formula  space group  method  magnetic moment [μB/atom]
tetragonal BaCoCuO5Y  P4/nmm, No. 129  r2SCAN+U  0.00
rhombohedral Se2SnV  R-3m, No. 166  r2SCAN meta-GGA  0.00
monoclinic O3Ti2  C2/m, No. 12  r2SCAN+U  0.00
FeCoIr2  I-4m2  r2SCAN meta-GGA  1.19
tetragonal CoIr2Rh5  I4/mmm, No. 139  r2SCAN meta-GGA  0.00
Ti4Fe3Cu  P4/mmm  r2SCAN meta-GGA  0.05
tetragonal AlSnV4  P4/mmm, No. 123  r2SCAN meta-GGA  0.00
cubic Ce3Cu3Sb4  I-43d, No. 220  r2SCAN meta-GGA  0.00
SrPd3Rh4O12  Im-3  r2SCAN meta-GGA  0.10
monoclinic GeI4Mn  C2/m, No. 12  r2SCAN+U+rVV10  0.00
tetragonal AuCoSc2  P4/mmm, No. 123  r2SCAN meta-GGA  0.29
cubic Ca2O7Rh2  Fd-3m, No. 227  r2SCAN meta-GGA  0.36